Calculated properties

Q: What does PBE+D3(BJ) give for Ga2S2Se (P-3m1)?
A: The near-Fermi-level density of states (DOS, window half-width ≈ 0.2 eV) is 0.418 states/eV per atom.

Q: What does LDA (VWN) give for Ti2S3Se (P3m1)?
A: The near-Fermi-level density of states (DOS, window half-width ≈ 0.2 eV) is 0.264 states/eV per atom.

Task: estimate the revPBE result for RhPtP2F2 (P3m1) (at 1.5 GPa).
Answer: near-Fermi-level density of states (DOS, window half-width ≈ 0.2 eV) 0.380 states/eV per atom

Q: What does PBE give for YAl2Ge2 (P-3m1)?
A: The near-Fermi-level density of states (DOS, window half-width ≈ 0.2 eV) is 0.305 states/eV per atom.

Task: estimate the PBEsol result for IrAl3Cu2 (P4mm) (at 1.5 GPa).
Answer: near-Fermi-level density of states (DOS, window half-width ≈ 0.2 eV) 0.387 states/eV per atom

Task: estimate the r2SCAN result for WMo3N4 (P-3m1) (-2.25% uniaxial strain along [0001], other dimensions held).
Answer: near-Fermi-level density of states (DOS, window half-width ≈ 0.2 eV) 0.338 states/eV per atom and stress along the uniaxial loading direction (positive for tension) -19.05 GPa

Q: What does rSCAN give for Li2AgNbO4 (P-6m2) (at 4 GPa)?
A: The near-Fermi-level density of states (DOS, window half-width ≈ 0.2 eV) is 0.178 states/eV per atom.

Task: estimate the SCAN result for Mn6PtAl2 (P-62m) (remark: doubtful).
Answer: near-Fermi-level density of states (DOS, window half-width ≈ 0.2 eV) 1.058 states/eV per atom

Task: estimate the WC result for TaWS2Se2 (P3m1) (+1.5% biaxial strain in the (0001) plane).
Answer: near-Fermi-level density of states (DOS, window half-width ≈ 0.2 eV) 0.432 states/eV per atom

Q: What does PBEsol give for Cu (Fm-3m)?
A: The near-Fermi-level density of states (DOS, window half-width ≈ 0.2 eV) is 0.296 states/eV per atom, the average band velocity magnitude at EF is 10.98 10⁵ m/s, the modulus of rigidity (Hill average) is 58.56 GPa, the Young's modulus (Voigt–Reuss–Hill average) is 157.1 GPa, the elastic stiffness coefficient c11 is 204.5 GPa and the elastic stiffness coefficient c12 is 144.8 GPa.
When it is measured, the shear modulus is 44 GPa (fcc), the Young's modulus is 117 GPa (bulk material), the C11 is 168.4 GPa (cubic, single crystal, 298 K) and the C12 is 123 GPa (fcc, single crystal, 298 K).

Q: What does RPBE give for CoNiGe2Si2 (R-3m)?
A: The near-Fermi-level density of states (DOS, window half-width ≈ 0.2 eV) is 0.261 states/eV per atom.

Q: What does PBE give for rammelsbergite (NiAs2) (Pnnm) (+2.4% biaxial strain in the (001) plane)?
A: The near-Fermi-level density of states (DOS, window half-width ≈ 0.2 eV) is 0.439 states/eV per atom, the elastic strain energy is 10.89 meV per atom and the average in-plane normal stress (+ tensile, − compressive) is 3.960 GPa.

Task: estimate the PBE result for HfVGeO6 (P3m1) (at 10 GPa).
Answer: near-Fermi-level density of states (DOS, window half-width ≈ 0.2 eV) 0.515 states/eV per atom, spin polarisation in the vicinity of the Fermi level 100 % and largest local spin magnetic moment μ_spin 0.990 Bohr magnetons

Task: estimate the WC result for NiCo2Si2 (P3m1).
Answer: near-Fermi-level density of states (DOS, window half-width ≈ 0.2 eV) 0.728 states/eV per atom

Task: estimate the PBE+rVV10L result for a sheet of WZrTiS6.
Answer: near-Fermi-level density of states (DOS, window half-width ≈ 0.2 eV) 0.565 states/eV per atom

Q: What does PW91 give for HfZrN2 (R-3m)?
A: The near-Fermi-level density of states (DOS, window half-width ≈ 0.2 eV) is 0.318 states/eV per atom and the average band velocity magnitude at EF is 8.496 10⁵ m/s.

Task: estimate the PBE+D3(BJ) result for PdAsSe (Immm) (at 10 GPa).
Answer: near-Fermi-level density of states (DOS, window half-width ≈ 0.2 eV) 0.485 states/eV per atom

Q: What does LDA give for Pb2FeCoO6 (Fm-3m) (remark: doubtful)?
A: The near-Fermi-level density of states (DOS, window half-width ≈ 0.2 eV) is 0.642 states/eV per atom.

Q: What does PBE give for InGaSe2 (P4/mmm)?
A: The near-Fermi-level density of states (DOS, window half-width ≈ 0.2 eV) is 0.425 states/eV per atom.

Q: What does r2SCAN give for LiNbSO (Pmm2)?
A: The near-Fermi-level density of states (DOS, window half-width ≈ 0.2 eV) is 0.292 states/eV per atom and the average band velocity magnitude at EF is 3.022 10⁵ m/s.

Q: What does RPBE give for Cd3GaN (Pm-3m)?
A: The near-Fermi-level density of states (DOS, window half-width ≈ 0.2 eV) is 0.617 states/eV per atom.

Q: What does PW91 give for Tl (P6_3/mmc) (+1% biaxial strain in the (0001) plane, other dimensions held)?
A: The near-Fermi-level density of states (DOS, window half-width ≈ 0.2 eV) is 0.449 states/eV per atom, the average band velocity magnitude at EF is 10.46 10⁵ m/s, the elastic strain energy is 0.616 meV per atom and the average in-plane normal stress (+ tensile, − compressive) is 0.578 GPa.

Task: estimate the PBE result for Ru4GeSi (P-6m2).
Answer: near-Fermi-level density of states (DOS, window half-width ≈ 0.2 eV) 1.437 states/eV per atom, spin polarisation in the vicinity of the Fermi level -7.28 % and largest local spin magnetic moment μ_spin 0.156 Bohr magnetons

Task: estimate the revPBE result for WAg (Cmmm) (at 2.5 GPa).
Answer: near-Fermi-level density of states (DOS, window half-width ≈ 0.2 eV) 0.653 states/eV per atom and average band velocity magnitude at EF 5.753 10⁵ m/s